DFT results

With PET-OMat-S (machine-learned potential), we obtain for Hf4AlC2Te in P-6m2 an E_f of -0.77 eV per atom.